DFT results

| Formula | Space group | System | Theory | Remark | ΔE_sub [eV] |
|---|---|---|---|---|---|
| Cd2MgS3 | P3m1 | As substituting for S (next to 1 Cd and 3 Mg), 1 in 12 | PET-OMat-S+D3(BJ) (machine-learned potential) | - | 3.17 |
| AlBSb2 | R3m | Pb on the Al site, 1 out of 7 | DFT-PBE | doubtful: it includes the strain energy of another functional's geometry | 1.69 |
| Sc3InGaN5 | Cm | Zr substituting for Sc (site 3 of 3), 1 in 9 | DFT-PBEsol | - | 0.39 |
| PtAuZn2Ge2 | R3m | Si on the Ge site (next to 1 Au, 3 Pt and 6 Zn), 1 out of 8 | DFT-PBE | doubtful: it includes the strain energy of another functional's geometry | -0.05 |